{"compound": "α-cristobalite SiO2(101) with 4.9 single silanols per nm²", "system": "reaction O-Hf(OEt)3* → O-HfH(OEt)2* + MeCH=O (β-hydride elimination; following O-H* + Hf(OEt)4 → O-Hf(OEt)3* + EtOH; the grafted Hf is bonded to one O and one OH of the surface), 1.63 nm² cell", "method": "r2SCAN+rVV10", "remark": "the saddle may be that of another motion", "zero-point correction to the activation barrier [eV]": -0.16}
{"compound": "Si(100)-(2×1) with one NH2 and one H per dimer, all NH2 on the same side of the dimer row", "system": "reaction N-H* + Hf(NEtMe)4 → N-Hf(NEtMe)3* + HNEtMe (first ligand exchange), 1.18 nm² slab cell", "method": "r2SCAN+rVV10", "remark": "crowded by its periodic images", "zero-point correction to the activation barrier (from the adsorbed state) [eV]": -0.12, "zero-point correction to the transition-state energy (relative to the separated reactants) [eV]": -0.09}